crystal & space group & method & remark & calculated total in-gap energy width of surface states [eV] & calculated intrusion of filled surface bands into the bulk gap [eV] & calculated energy depth to which empty surface states extend into the bandgap [eV] \\
\hline
Mg2GaPN4 & Pmn2_1 & a search for surface states (r2SCAN) & may differ on a face or cut of like energy & 0.47 & 0.00 & 0.47 \\
Ra4In7AlTe16 & Pm & a search for surface states (r2SCAN+rVV10) & may differ on a face or cut of like energy & 0.02 & 0.02 & 0.00 \\
In2Si2O7 & P21/c & a search for surface states (r2SCAN) & - & 0.61 & 0.25 & 0.36 \\
MgBeTe2 & I-42d & a search for surface states (r2SCAN+rVV10) & may differ on a face or cut of like energy & 0.00 & 0.00 & 0.00 \\
MgZnBe2Te4 & I-4 & a search for surface states (r2SCAN) & - & 0.15 & 0.00 & 0.15 \\
CdZnBe2Te4 & I-4 & a search for surface states (r2SCAN+rVV10) & - & 0.10 & 0.00 & 0.10 \\
SrSi4O9 & Ama2 & a search for surface states (r2SCAN) & - & 0.37 & 0.29 & 0.08 \\
Ga2Ge2O7 & P21/c & a search for surface states (r2SCAN) & - & 0.30 & 0.30 & 0.00 \\
Sr3Ca3Pb8S14 & Pm & a search for surface states (r2SCAN+rVV10) & may differ on a face or cut of like energy & 0.05 & 0.05 & 0.01 \\
SrAl4O7 & C2/c & a search for surface states (r2SCAN) & may differ on a face or cut of like energy & 0.65 & 0.07 & 0.58 \\
CuAlSi2P4 & I-4 & a search for surface states (r2SCAN) & may differ on a face or cut of like energy & 0.97 & 0.29 & 0.68 \\